We ran r2SCAN with semicore states on an O atom (bonded to 1 In, 1 Ga and 1 Zn at 1.83 to 2.14 Å) in amorphous 2:1:1 indium-gallium-zinc oxide (melt-quench model no. 5, without defects) (remark: such values missed their lab check; a learned potential made the glass) and found that its ¹⁷O quadrupole coupling C_Q (eQV_zz/h) is 6.48 MHz. When an O atom (bonded to 2 Ga and 1 Zn; 3.10 Å from the defect) at an O vacancy holding one H (charge -1; as H on metal; the missing O was bonded to 2 Ga and 2 Zn; nearest metals Ga at 1.4 Å, Ga at 1.7 Å, Ga at 2.1 Å, Ga at 3.0 Å and Ga at 3.6 Å) in non-crystalline Ga-Zn oxide of metal composition Ga:Zn = 5:1 is calculated with DFT (r2SCAN) (remark: such values missed their lab check; a learned potential made the glass; metals trap two of the electrons, and in HSE06 such forms are almost never as stable as charge +1), the ¹⁷O quadrupole coupling C_Q (eQV_zz/h) is 5.93 MHz and the quadrupolar asymmetry parameter η_Q is 0.52. We ran LAK on r2SCAN geometries on an O atom (bonded to 3 Ga; 2.93 Å from the defect) at interstitial H (charge -1; as H on metal; nearest metals Ga at 1.8 Å, In at 2.0 Å, Ga at 2.8 Å, Ga at 3.0 Å and Ga at 3.2 Å) in amorphous In-Ga-Zn oxide (In:Ga:Zn = 2:3:1) (remark: such values missed their lab check; a learned potential made the glass; usually not the lowest form at this charge) and found that its ¹⁷O quadrupole coupling C_Q (eQV_zz/h) is 5.78 MHz. When an O atom (bonded to 1 In, 1 Ga and 1 Zn; 3.46 Å from the defect) at interstitial H (charge -1; as H on metal; nearest metals In at 1.8 Å, In at 2.0 Å, Zn at 3.0 Å, Zn at 3.0 Å and Zn at 3.2 Å) in amorphous 1:1:4 indium-gallium-zinc oxide is calculated with LAK on r2SCAN geometries (remark: such values missed their lab check; a learned potential made the glass; usually not the lowest form at this charge; includes a lasting rearrangement of the glass), the ¹⁷O quadrupole coupling C_Q (eQV_zz/h) is 4.54 MHz. We ran DFT (r2SCAN) on an O atom (bonded to 1 In and 2 Ga; 3.20 Å from the defect) at an O vacancy holding two H (charge +2; as one H on metal and a hydroxyl; the missing O was bonded to 3 In and 1 Ga; nearest metals Ga at 1.7 Å, In at 2.3 Å, In at 2.6 Å, In at 2.9 Å and In at 3.3 Å) in amorphous 3:1:1 indium-gallium-zinc oxide (remark: such values missed their lab check; a learned potential made the glass) and found that its ¹⁷O quadrupole coupling C_Q (eQV_zz/h) is 4.94 MHz and its quadrupolar asymmetry parameter η_Q is 0.55. We ran r2SCAN with semicore states on an O atom (bonded to 2 In and 1 Zn at 1.97 to 2.17 Å) in amorphous InGaZnO4 (cooled at 3 K/ps) (defect-free, quenched sample 1) (remark: such values missed their lab check; a learned potential made the glass) and found that its ¹⁷O quadrupole coupling C_Q (eQV_zz/h) is 4.29 MHz. When an O atom (bonded to 1 Ga and 3 Zn; 2.96 Å from the defect) at an O vacancy holding one H (charge -1; as H on metal; the missing O was bonded to 1 In, 1 Ga and 1 Zn; nearest metals Ga at 2.1 Å, Zn at 2.3 Å, Zn at 3.1 Å, In at 3.4 Å and Zn at 3.5 Å) in amorphous 1:3:6 indium-gallium-zinc oxide is calculated with LAK on r2SCAN geometries (remark: such values missed their lab check; a learned potential made the glass; it may ionize in a larger cell; metals trap two of the electrons, and in HSE06 such forms are almost never as stable as charge +1), the ¹⁷O quadrupole coupling C_Q (eQV_zz/h) is -1.56 MHz. When an O atom (bonded to 3 Ga; 2.85 Å from the defect) at an O vacancy holding two H (charge +2; as one H on metal and a hydroxyl; the missing O was bonded to 3 Ga; nearest metals Ga at 1.8 Å, Ga at 1.9 Å, Ga at 2.2 Å, Ga at 2.8 Å and Ga at 2.9 Å) in a-Ga2O3 is calculated with DFT (r2SCAN) (remark: such values missed their lab check; a learned potential made the glass), the ¹⁷O quadrupole coupling C_Q (eQV_zz/h) is 6.26 MHz and the quadrupolar asymmetry parameter η_Q is 0.38. We ran LAK on r2SCAN geometries on an O atom (bonded to 3 Ga; 3.52 Å from the defect) at interstitial H (charge +1; as a hydroxyl; nearest metals Ga at 2.5 Å, Ga at 2.6 Å, In at 2.7 Å, Ga at 2.7 Å and In at 2.9 Å) in amorphous In-Ga oxide (In:Ga = 1:2) (remark: such values missed their lab check; a learned potential made the glass; includes a lasting rearrangement of the glass) and found that its ¹⁷O quadrupole coupling C_Q (eQV_zz/h) is 5.47 MHz. When an O atom (bonded to 1 In, 1 Ga and 1 Zn; 2.97 Å from the defect) at an O vacancy holding one H (charge +1; as H on metal; the missing O was bonded to 1 In, 1 Ga and 1 Zn; nearest metals Ga at 1.9 Å, Zn at 2.3 Å, In at 2.6 Å, Zn at 3.0 Å and In at 3.5 Å) in amorphous In-Ga-Zn oxide (In:Ga:Zn = 4:2:3) is calculated with HSE06 on r2SCAN geometries (remark: such values missed their lab check; a learned potential made the glass), the ¹⁷O quadrupole coupling C_Q (eQV_zz/h) is -3.52 MHz. We ran DFT (r2SCAN) on an O atom (bonded to 1 In, 1 Ga and 2 Zn; 3.16 Å from the defect) at interstitial H (charge +1; as a hydroxyl; nearest metals In at 2.5 Å, In at 2.7 Å, In at 2.7 Å, In at 2.9 Å and Ga at 2.9 Å) in amorphous In-Ga-Zn oxide (In:Ga:Zn = 3:2:1) (remark: such values missed their lab check; a learned potential made the glass) and found that its ¹⁷O quadrupole coupling C_Q (eQV_zz/h) is -2.48 MHz and its quadrupolar asymmetry parameter η_Q is 0.52. When an O atom (bonded to 2 In and 1 Zn; to 3 In and 1 Zn without the defect; 2.51 Å from the defect) at interstitial H (charge -1; as a hydroxyl; nearest metals In at 2.5 Å, In at 2.6 Å, In at 2.8 Å, In at 2.8 Å and Zn at 3.4 Å) in amorphous 10:1:1 indium-gallium-zinc oxide is calculated with LAK on r2SCAN geometries (remark: such values missed their lab check; a learned potential made the glass; it may ionize in a larger cell; metals trap two of the electrons, and in HSE06 such forms are almost never as stable as charge +1), the ¹⁷O quadrupole coupling C_Q (eQV_zz/h) is 2.81 MHz. When an O atom (bonded to 1 In and 2 Ga at 1.82 to 2.17 Å) in amorphous 3:1:2 indium-gallium-zinc oxide (melt-quench model no. 5, without defects) is calculated with r2SCAN with semicore states (remark: such values missed their lab check; a learned potential made the glass), the ¹⁷O quadrupole coupling C_Q (eQV_zz/h) is 5.22 MHz. We ran DFT (r2SCAN) on an O atom (bonded to 2 In and 1 Ga; 2.33 Å from the defect) at an O vacancy (charge +2; the missing O was bonded to 3 In and 1 Ga; nearest metals In at 2.2 Å, Ga at 2.3 Å, In at 2.3 Å, In at 2.8 Å and Ga at 3.1 Å) in non-crystalline In-Ga oxide of metal composition In:Ga = 3:1 (remark: such values missed their lab check; a learned potential made the glass) and found that its ¹⁷O quadrupole coupling C_Q (eQV_zz/h) is 5.33 MHz and its quadrupolar asymmetry parameter η_Q is 0.22. When an O atom (bonded to 3 In and 1 Ga at 1.93 to 2.35 Å) in amorphous 2:2:1 indium-gallium-zinc oxide (melt-quench model no. 8, without defects) is calculated with r2SCAN with semicore states (remark: such values missed their lab check; a learned potential made the glass), the ¹⁷O quadrupole coupling C_Q (eQV_zz/h) is 2.76 MHz. When an O atom (bonded to 4 In; 2.84 Å from the defect) at interstitial H (charge -1; as H on metal; nearest metals In at 1.8 Å, In at 2.0 Å, In at 3.1 Å, In at 3.4 Å and In at 3.4 Å) in a-In2O3 is calculated with HSE06 on r2SCAN geometries (remark: such values missed their lab check; a learned potential made the glass; usually not the lowest form at this charge; includes a lasting rearrangement of the glass), the ¹⁷O quadrupole coupling C_Q (eQV_zz/h) is -0.88 MHz. When an O atom (bonded to 4 Zn; 2.83 Å from the defect) at an O vacancy holding one H (charge +1; as H on metal; the missing O was bonded to 1 In and 3 Zn; nearest metals Zn at 1.9 Å, Zn at 2.0 Å, In at 2.4 Å, Zn at 2.8 Å and Zn at 3.1 Å) in non-crystalline In-Zn oxide of metal composition In:Zn = 1:5 is calculated with HSE06 on r2SCAN geometries (remark: such values missed their lab check; a learned potential made the glass), the ¹⁷O quadrupole coupling C_Q (eQV_zz/h) is 2.16 MHz. When an O atom (bonded to 3 In and 1 Zn; 3.89 Å from the defect) at interstitial H (charge -1; as a hydroxyl; nearest metals In at 2.6 Å, In at 2.7 Å, In at 2.8 Å, In at 2.9 Å and In at 2.9 Å) in non-crystalline In-Zn oxide of metal composition In:Zn = 5:1 is calculated with HSE06 on r2SCAN geometries (remark: such values missed their lab check; a learned potential made the glass; it may ionize in a larger cell; metals trap two of the electrons, and in HSE06 such forms are almost never as stable as charge +1; includes a lasting rearrangement of the glass), the ¹⁷O quadrupole coupling C_Q (eQV_zz/h) is -3.23 MHz. When an O atom (bonded to 3 Ga at 1.82 to 2.03 Å) in amorphous 1:3:2 indium-gallium-zinc oxide (melt-quench model no. 7, without defects) is calculated with r2SCAN with semicore states (remark: such values missed their lab check; a learned potential made the glass), the ¹⁷O quadrupole coupling C_Q (eQV_zz/h) is 5.52 MHz. When an O atom (bonded to 3 In and 1 Ga; 3.48 Å from the defect) at interstitial H (charge +1; as a hydroxyl; nearest metals Ga at 2.5 Å, Ga at 2.7 Å, In at 2.7 Å, In at 2.7 Å and Ga at 2.8 Å) in non-crystalline In-Ga oxide of metal composition In:Ga = 1:1 is calculated with HSE06 on r2SCAN geometries (remark: such values missed their lab check; a learned potential made the glass; the sign means little, as η is near 1), the ¹⁷O quadrupole coupling C_Q (eQV_zz/h) is -3.10 MHz. We ran HSE06 on r2SCAN geometries on an O atom (bonded to 1 In, 1 Ga and 1 Zn; 3.73 Å from the defect) at interstitial H (charge -1; as a hydroxyl; nearest metals Zn at 2.4 Å, Zn at 2.5 Å, In at 2.5 Å, In at 2.9 Å and In at 3.3 Å) in amorphous In-Ga-Zn oxide (In:Ga:Zn = 5:1:3) (remark: such values missed their lab check; a learned potential made the glass; it may ionize in a larger cell; metals trap two of the electrons, and in HSE06 such forms are almost never as stable as charge +1; includes a lasting rearrangement of the glass) and found that its ¹⁷O quadrupole coupling C_Q (eQV_zz/h) is 5.41 MHz. We ran LAK on r2SCAN geometries on an O atom (bonded to 2 In and 1 Zn; 2.83 Å from the defect) at an O vacancy holding one H (charge +1; as H on metal; the missing O was bonded to 2 In and 1 Zn; nearest metals Zn at 1.8 Å, In at 2.0 Å, In at 2.3 Å, In at 3.3 Å and Zn at 3.5 Å) in amorphous In-Ga-Zn oxide (In:Ga:Zn = 2:1:3) (remark: such values missed their lab check; a learned potential made the glass) and found that its ¹⁷O quadrupole coupling C_Q (eQV_zz/h) is 4.99 MHz. We ran r2SCAN with semicore states on an O atom (bonded to 2 In, 1 Ga and 1 Zn at 1.91 to 2.32 Å) in amorphous In-Ga-Zn oxide (In:Ga:Zn = 2:1:2) (defect-free, quenched sample 2) (remark: such values missed their lab check; a learned potential made the glass; the sign means little, as η is near 1) and found that its ¹⁷O quadrupole coupling C_Q (eQV_zz/h) is 2.68 MHz. We ran DFT (r2SCAN) on an O atom (bonded to 1 Ga and 2 Zn; 3.71 Å from the defect) at interstitial H (charge +1; as a hydroxyl; nearest metals Ga at 2.3 Å, Zn at 2.4 Å, Zn at 2.5 Å, Zn at 2.6 Å and In at 3.1 Å) in amorphous 1:1:2 indium-gallium-zinc oxide (remark: such values missed their lab check; a learned potential made the glass) and found that its ¹⁷O quadrupole coupling C_Q (eQV_zz/h) is 5.14 MHz and its quadrupolar asymmetry parameter η_Q is 0.50.